Computed values

DFT-r2SCAN gives Sc4CuC2Sb (space group P-6m2, #187) a lightness in the CIE L*a*b* color space of 75, an a* of -1, a b* of -1 and a colour coordinate C* (CIELAB) of 1. DFT-r2SCAN predicts that WNi2Pt (space group Pnma, #62) has an electronic density of states at the Fermi level N(EF) of 0.59 per eV per atom.